{"compound": "HfO2", "space_group": "Pca21", "system": "La on Hf's site next to Zr on Hf's site, charge 0, spin 1/2, about C1 symmetry, nucleus: O with 1 O at 2.08 Å, 2 Hf at 2.09 to 2.10 Å and 1 La at 2.32 Å, with the most spin", "method": "PBEsol on HSE06 geometries", "remark": "a lower, rearranged state exists; the electron may be partly the host's own", "¹⁷O hyperfine coupling (A_xx + A_yy + A_zz)/3 [MHz]": -36.4, "anisotropic part b of the ¹⁷O hyperfine interaction (A∥ = a_iso + 2b) [MHz]": -69.5, "e²qQ/h for ¹⁷O [MHz]": -6.64, "net spin within the atom's Voronoi cell [electrons]": 0.433}